α-cristobalite SiO2(101) with 4.9 single silanols per nm², reaction O-SiH2(NMe2)* + H2O → O-SiH2(OH)* + HNMe2 (co-reactant's ligand exchange; following O-H* + SiH2(NMe2)2 → O-SiH2(NMe2)* + HNMe2; the grafted Si is bonded to one O of the surface), 1.63 nm² cell / r2SCAN+rVV10 / saddle-point distance R(Si···O) of the bond formed in the reaction 2.21 Å / saddle-point distance R(H···O) of the bond formed in the reaction 1.24 Å / saddle-point distance R(H···N) of the bond formed in the reaction 1.06 Å / transition-state O-H bond length, shorter of the two bonds broken 1.17 Å / transition-state O-H bond length, longer of the two bonds broken 1.61 Å / TS bond length of the scissile Si-N bond 1.87 Å